With DFT (PBE), we obtain for In substituting for Ge in Ge3N4 [I-43d] (1 in 12) a substitution energy E_sub of 2.01 eV.
With r2SCAN+D3(BJ), we obtain for the point defect N_S (site 5 of 7) in trigonal W2Mo2S7Te [P3m1] (1 in 21) (remark: doubtful) a substitution energy E_sub of 1.74 eV.